Calculated properties

| Compound | Symmetry | Case | Functional | Remark | Result | experiment |
|---|---|---|---|---|---|---|
| cubic Sr<sub>3</sub>Mg<sub>3</sub>Sb<sub>4</sub> | I-43d, No. 220 | - | DFT-r2SCAN | - | net magnetization 0.0 μB per atom | - |
| cubic spinel zinc orthogermanate | - | - | DFT-HSE06 | - | calculated minimum direct band gap 3.47 eV; calculated E<sub>g</sub> (with SOC) 3.47 eV | Zn2GeO4 (R-3): band gap 4.68 eV |
| hexagonal CaNi<sub>4</sub>O<sub>8</sub> | P6<sub>3</sub>/mmc, No. 194 | - | r2SCAN+U+rVV10, with faces that a learned potential relaxed and DFT didn't | - | formation energy of a 5 nm nanoparticle from MLIP-relaxed slabs (no DFT relaxation) -1.124 eV/atom | - |
| cubic Ta<sub>4</sub>Co<sub>2</sub>N | Fd-3m, No. 227 | (100) facet | DFT-r2SCAN | - | E<sub>surf</sub> 3.2 J/m² | - |
| orthorhombic Er<sub>6</sub>Cu<sub>2</sub>Al | Immm, No. 71 | - | DFT-r2SCAN | - | bulk modulus K 61 GPa | - |
| tetragonal Bi<sub>2</sub>O<sub>2</sub>SeCl | P4/nmm, No. 129 | - | r2SCAN+rVV10 | - | atomic volume 19 Å^3/atom | - |
| Zr2W3Re | R-3m | (01-15) surface | DFT (LDA) | - | E<sub>surf</sub> 3.3 J/m² | - |
| tetragonal HfPt<sub>5</sub>Al<sub>2</sub> | I4/mmm, No. 139 | (114) facet | DFT-r2SCAN | - | E<sub>surf</sub> 1.6 J/m² | - |
| monoclinic Co<sub>7</sub>IrAs<sub>16</sub>O<sub>48</sub> | C2/m, No. 12 | - | r2SCAN+U | the magnetic order is undecided | largest atom-resolved magnetic moment 2.67 μ_B; magnetisation μ<sub>0M</sub> 0.03 T; ferromagnetic stabilization energy relative to the lowest competing magnetic order -8 meV per magnetic atom | - |
| Lu3Mg2GaGe2O12 | P1 | (001) surface | DFT-r2SCAN | - | E<sub>surf</sub> 1.6 J/m² | - |
| orthorhombic NiB (nickel monoboride) | Cmcm, No. 63 | (111) facet | RPBE | - | ΔE_N (RPBE) -0.28 eV | - |
| CsGaTe2 | I4/mcm | - | DFT-HSE06 | - | calculated minimum direct band gap 2.22 eV; calculated E<sub>g</sub> (with SOC) 1.48 eV | - |
| triclinic Ta<sub>2</sub>Sb<sub>3</sub>Se<sub>2</sub>S<sub>2</sub> | P-1, No. 2 | (001) facet | r2SCAN+D4 | - | E<sub>surf</sub> 0.1 J/m² | - |
| monoclinic Li<sub>4</sub>Mn<sub>11</sub>O<sub>24</sub> | C2/m, No. 12 | - | r2SCAN+U | - | atomic volume 10 Å^3/atom | - |
| cubic Y<sub>3</sub>Bi<sub>5</sub>O<sub>12</sub> | I-43m, No. 217 | - | DFT-r2SCAN | - | bulk modulus K 70 GPa | - |
| monoclinic Ag<sub>2</sub>SiTe<sub>3</sub> | Cc, No. 9 | - | DFT-HSE06 | - | net magnetization 0.0 μB per atom | - |
| YThSi2 | P21/m | (210) surface | DFT-r2SCAN | - | workfunction 3.4 eV | - |
| tetragonal La<sub>2</sub>ThAlC | P4/mmm, No. 123 | - | DFT-r2SCAN | - | atomic volume 27 Å^3/atom | - |
| cubic Zr<sub>6</sub>Pd<sub>16</sub>Ge<sub>7</sub> | Fm-3m, No. 225 | - | DFT-r2SCAN | - | crystallographic density D<sub>x</sub> 9.76 g/cm3; energy relative to competing phases 85 meV/atom; cohesive energy 5.08 eV/atom; total DOS at the Fermi energy 0.46 per eV per atom | - |
| Mg4VS5 | I4/m | - | r2SCAN+rVV10 | - | G-modulus 60 GPa; Young modulus 145 GPa | - |
| triclinic RbCu<sub>9</sub>HgMnSb<sub>4</sub>S<sub>13</sub> | P1, No. 1 | - | DFT-HSE06 | - | net magnetization 0.2 μB per atom | - |
| δ-molybdenum mononitride | P6<sub>3</sub>mc, No. 186 | (11-20) facet | learned potential, on a structure that it relaxed and DFT didn't | - | CO adsorption energy from a machine learning potential (structure relaxed with that potential, not DFT) -1.34 eV | - |
| trigonal Bi<sub>8</sub>W<sub>7</sub>Se<sub>12</sub>S<sub>14</sub> | P3, No. 143 | - | r2SCAN+rVV10 | - | calculated minimum direct band gap 0.48 eV | - |
| CrRu11AlGe11 | P3 | (11-21) surface | DFT-r2SCAN | - | E<sub>surf</sub> 1.9 J/m² | - |
| orthorhombic W<sub>2</sub>NiRu | Pmmn, No. 59 | - | revTPSS | - | atomic volume 14 Å^3/atom | - |
| trigonal In<sub>2</sub>Ti<sub>4</sub>N<sub>3</sub> | P-3m1, No. 164 | - | DFT-r2SCAN | - | atomic volume 13 Å^3/atom | - |
| orthorhombic K<sub>2</sub>SiO<sub>3</sub> (potassium metasilicate) | Cmce, No. 64 | (001) facet | DFT-r2SCAN | - | E<sub>surf</sub> 0.3 J/m² | - |
| hexagonal Hg<sub>3</sub>Ti<sub>6</sub>N<sub>4</sub> | P6<sub>3</sub>/mmc, No. 194 | (0001) facet | DFT-r2SCAN | - | workfunction 4.6 eV | - |
| rhombohedral RbBiS<sub>2</sub> | R-3m, No. 166 | - | HSE06+D3 | - | formation energy per atom -0.9 eV/atom | - |
| Ti3Cd2B4 | P-3m1 | - | r2SCAN+rVV10 | - | crystallographic density D<sub>x</sub> 6.28 g/cm3; energy relative to competing phases 18 meV/atom; cohesive energy 5.50 eV/atom; total DOS at the Fermi energy 0.22 per eV per atom | - |
| orthorhombic BiGaSe<sub>3</sub> | Ama2, No. 40 | (010) facet | r2SCAN+rVV10 | - | E<sub>surf</sub> 0.1 J/m² | - |
| monoclinic Ga<sub>2</sub>Al<sub>2</sub>Ge<sub>4</sub>TeSe<sub>3</sub> | P2/m, No. 10 | (001) facet | r2SCAN+rVV10 | - | EA (semi-local DFT) 3.82 eV; ionization potential (semilocal DFT) 4.74 eV | - |